First-principles data

- δ-molybdenum mononitride [P63mc, No. 186]: r2SCAN, harmonic lowest optical phonon at Γ (negative if imaginary) by r2SCAN -106 cm⁻¹, highest phonon at Γ without the LO shift by r2SCAN 646 cm⁻¹, lowest phonon among the waves that double the cell (negative if imaginary) by r2SCAN -69 cm⁻¹, most imaginary phonon (negative, or 0 if there is none) by r2SCAN -106 cm⁻¹, top of the phonon spectrum by r2SCAN 646 cm⁻¹
- Sc3TmO6 [P-1, No. 2]: r²SCAN (remark: 4f moments left out) net moment 0.00 μB/atom
- Mo3N4 [Cmc21, No. 36]: r²SCAN energy of formation -0.52 eV/atom
- Cr3NiO6 [C2/m, No. 12]: r2SCAN+U largest atomic moment 2.29 μB, magnetisation 1.12 T, size of the spin polarisation at Fermi level 100 %, lead of parallel spins over the best other order 8 meV per magnetic atom
- In3Cd2Pt2 [Cmc21, No. 36]: r²SCAN net moment 0.00 μB/atom
- SnCr2Se5 [Fddd, No. 70]: r2SCAN+rVV10 volume 22.8 Å³/atom
- Pt3NbSi [P4/mmm, No. 123]: r²SCAN energy of formation -0.76 eV/atom
- VCsF5 [Pnma, No. 62], bands: r2scan, kelvin: 600: r2SCAN+DMFT on the frontier bands at 600 K, paramagnetic paramagnet's gap by DMFT on the frontier bands 5.9 eV, paramagnet's lasting local moment along one axis by DMFT on the frontier bands 1 μB
- MgNdTe3 [Pbcm, No. 57], spin-unpolarized: r2SCAN+rVV10 volume 29.3 Å³/atom
- L12 Fe3Ge: GGA-PBEsol density 8.67 g/cm³, energy above competing phases 29 meV/atom, states at Fermi level 0.70 per eV per atom
- AuPdV [Imm2, No. 44]: LDA volume 14.2 Å³/atom
- AlFeCu2O5 [P-1, No. 2]: r2SCAN+U largest atomic moment 3.94 μB, lead of parallel spins over the best other order -48 meV per magnetic atom
- TiPbSe3 [Pnma, No. 62], start: HSE06: G0W0 from HSE06 with spin-orbit coupling calculated band gap 0.84 eV
- (100)-oriented AgPd3Se surface [Pa-3, No. 205]: r²SCAN surface energy 0.91 J/m2
- HfPd2O6 [P-3m1, No. 164]: r²SCAN energy of formation -1.44 eV/atom
- MoSnO3 [P-1, No. 2]: r2SCAN+rVV10 volume 15.0 Å³/atom